{"formula": "Sr3Hf2TiO9", "sg": "P-3m1, trigonal", "xc": "r2SCAN", "principal EFG component Vzz at the Hf site [×10²¹ V/m²]": -1.22, "EFG asymmetry parameter η at the Hf site": 0.00, "magnitude of CQ(Hf) [MHz]": 99.7, "Hf NQR frequency ν_NQR (highest line) [MHz]": 21.4, "principal EFG component Vzz at the Ti site [×10²¹ V/m²]": 0.31, "EFG asymmetry parameter η at the Ti site": 0.00}
{"formula": "TbFe2Si2", "sg": "I4/mmm, tetragonal", "xc": "r2SCAN", "number of electrons in occupied 5d states per Tb atom": 2.4, "occupied Tb 5d band centre relative to EF [eV]": -2.86, "number of electrons in occupied 3d states per Fe atom": 6.8, "occupied Fe 3d band centre relative to EF [eV]": -2.75, "number of electrons in occupied 3p states per Si atom": 3.1, "occupied Si 3p band centre relative to EF [eV]": -3.42}
{"formula": "Cr4OF11", "sg": "P1, triclinic", "xc": "r2SCAN+U", "Curie–Weiss temperature [K]": 546}
{"formula": "Zr3Zn4Ga2", "sg": "C2/m, monoclinic", "xc": "r2SCAN", "average volume of zirconium atoms by Bader partitioning [Å3]": 15.7, "average volume of zinc atoms by Bader partitioning [Å3]": 16.9, "average volume of gallium atoms by Bader partitioning [Å3]": 19.5}